| formula | space group | theory | bulk modulus [GPa] |
|---|---|---|---|
| SnGe5C6 | P31m | DFT-PBEsol | 176 |